tantalum (Im$\bar{3}$m)
functional: HSE12
density of states N(E) averaged over approximately E$_F$ ± 0.4 eV: 0.988 states/eV per atom

ZnHgMgS$_3$ (C2), Sb-on-Hg substitution (Sb$_{Hg}$), 1 in 5
functional: HSE
remark: doubtful: it includes the strain energy of another functional's geometry
ΔE$_{sub}$: 2.0 eV